Computed values

## hexagonal SrBe$_3$O$_4$ in P$\bar{6}$2c
TASK results
calculated offset of the lowest direct gap above the band gap from the TASK meta-GGA: 0.00 eV